When Br2 Co1 F2 Rb2 (C2/m) is calculated with r²SCAN+U+rVV10, the absolute value of eQV_zz/h at the cobalt nucleus is 102 MHz, the highest Co NQR frequency is 21.7 MHz, the EFG tensor eigenvalue V_zz for Br is -10.2 ×10²¹ V/m², the η_Q(Br) is 0.57, the absolute value of eQV_zz/h at the bromine nucleus is 75.9 MHz and the highest Br NQR frequency is 40.0 MHz. We ran r2SCAN meta-GGA on Cu2 S1 Se1 Te1 Zr1 (C2/m) and found that its EFG tensor eigenvalue V_zz for Se is 11.1 ×10²¹ V/m², its η_Q(Se) is 0.51, its EFG tensor eigenvalue V_zz for S is -5.32 ×10²¹ V/m², its η_Q(S) is 0.57, its absolute value of eQV_zz/h at the sulfur nucleus is 8.93 MHz and its highest S NQR frequency is 4.70 MHz.